Calculated properties

Q: What does r2SCAN give for NaRa₂IrO₆ (space group Fm3̄m, #225)?
A: The closest Ir–O contact distance is 1.90 Å, the closest Na–O contact distance is 2.30 Å and the closest Ra–O contact distance is 2.98 Å.

Task: estimate the r2SCAN result for Mg₆In₅Ga (space group Cmmm, #65).
Answer: closest Mg–In contact distance 3.05 Å and closest Mg–Ga contact distance 3.06 Å

Q: What does r2SCAN give for barium zirconium borate (space group R3̄c, #167)?
A: The closest B–O contact distance is 1.37 Å, the closest Zr–O contact distance is 2.09 Å and the closest Ba–O contact distance is 2.79 Å.

Q: What does r2SCAN+U give for PuP₂O₇ (space group Pa3̄, #205)?
A: The closest P–O contact distance is 1.51 Å and the closest Pu–O contact distance is 2.22 Å.

Task: estimate the r2SCAN result for CuPdRhSe4 (space group Imma).
Answer: closest Cu–Se contact distance 2.41 Å, closest Rh–Se contact distance 2.48 Å and closest Pd–Se contact distance 2.52 Å

Task: estimate the r2SCAN result for SrPtAuIn (space group R3m).
Answer: closest Pt–In contact distance 2.71 Å, closest Au–In contact distance 2.83 Å and closest Sr–Pt contact distance 3.12 Å

Q: What does r2SCAN give for LaAgAl₃ (space group I4mm, #107)?
A: The closest Ag–Al contact distance is 2.55 Å and the closest La–Al contact distance is 3.26 Å.

Q: What does r2SCAN+rVV10 give for niobium diselenide (space group P6̄m2, #187)?
A: The closest Nb–Se contact distance is 2.61 Å.